Computed values

At the LAK + Landauer transport level, the P-doped (10-13)[1-210] symmetric tilt grain boundary in hcp Ru (substituting for Ru, 4.5 solute atoms per nm²) (remark: the same calculation in r2SCAN missed its lab check on pure metals' clean boundaries; may not be converged) shows a ΔRA relative to the clean boundary of 0.323 fΩ m², a RA product of 0.642 fΩ m², an average reflection probability R of 53.1 % and a Landauer conductance divided by cross-sectional area of 0.8281 ×10¹⁵ S/m².

According to harmonic transition-state theory on r2SCAN+rVV10//rev-vdW-DF2, the reaction of adsorbed Ta(NH)F2 with adsorbed H to form adsorbed Ta(NH)F and HF on the N-terminated (10-11) surface of ε-TaN (remark: the same calculation in rev-vdW-DF2 missed its lab check on barriers; freeing the products takes more than this barrier; only an estimate, as no saddle converged; a reactant or product has no intact minimum) has a base-10 logarithm of the per-site forward rate constant in s⁻¹ at 200 °C and unit coverages of -20.5, a base-10 logarithm of the per-site forward rate constant in s⁻¹ at 300 °C and unit coverages of -14.4 and a base-10 logarithm of the per-site forward rate constant in s⁻¹ at 400 °C and unit coverages of -10.2.